At the PBE0-D3(BJ)/SMD//B3LYP-D4 with 12 explicit outer waters level, the ionization of [WO2(H3SiO4)2(H2O)2] in water to its conjugate base [WO2(H3SiO4)2(OH)(H2O)]⁻ and H⁺ (ligand, in any protonation state: silicate) (remark: the same calculation in ωB97M-V/SMD missed its lab check; the method's mean absolute error on like measurements is 2.2 log units) shows a −log Ka at 25 °C of 3.4.

At the ωB97M-V/SMD//B3LYP-D4 with 12 explicit outer waters plus a DLPNO-CCSD(T) correction found without them level, the ionization of [Ag(CH2N5)(H2O)] in water to its conjugate base [Ag(CH2N5)(OH)]⁻ and H⁺ (ligand, in any protonation state: 5-aminotetrazolate) (remark: the same calculation in ωB97M-V/SMD missed its lab check; the method's mean absolute error on like measurements is 1.9 log units) shows a −log Ka at 25 °C of 9.4.

At the PBE0-D3(BJ)/SMD//B3LYP-D4 with 12 explicit outer waters level, the aqueous equilibrium [Pt(NO3)(H2O)3]⁺ ⇌ [Pt(NO3)(OH)(H2O)2] + H⁺ (ligand, in any protonation state: nitrate) (remark: the same calculation in ωB97M-V/SMD missed its lab check; the method's mean absolute error on like measurements is 2.2 log units) shows a −log Ka at 25 °C of 0.4.

According to ωB97M-V/SMD//B3LYP-D4 with 12 explicit outer waters, the aqueous ionization of [Ga(CH3N5)2(OH)2(H2O)2]⁺ to [Ga(CH2N5)(CH3N5)(OH)2(H2O)] and H⁺ accompanied by H2O loss (ligand, in any protonation state: 5-aminotetrazolate) (remark: this method missed its lab check; the method's mean absolute error on like measurements is 1.6 log units; a structure keeps a stray imaginary mode) has a −log Ka at 25 °C of 4.9 and a standard reaction Gibbs energy at 25 °C of 27.8 kJ/mol.